First-principles data

When the reaction Hf(NEtMe)4 → HfC12H32N4(H)* (in which the surface's O-H bond parts, with what it took from the surface in brackets; Hf(NEtMe)4 = tetrakis(ethylmethylamido)hafnium) at a full inhibitor layer of acetylacetone (enol) (bound by Hacac + OH* → C5H7O2* + H2O; 3.3 per nm²), less one molecule per cell, on amorphous HfO2 with 6.7×10¹⁴ OH/cm² (lateral cell area: 1.19 nm²) is calculated with ωB97M-V//r²SCAN+rVV10 (remark: not checked against measurements; a product has no bond to the surface, and might desorb; one patch of a glass that a learned potential made), the energy change of reaction from isolated reactants to adsorbed products is -0.02 eV.